BaCd2S3 (Cmmm); AM05; density of states within about 0.2 eV of the Fermi level 0.086 states/eV per atom
In2NAs (P-4m2, #115); PW91; density of states within about 0.2 eV of the Fermi level 0.154 states/eV per atom; mean Fermi velocity 2.877 10⁵ m/s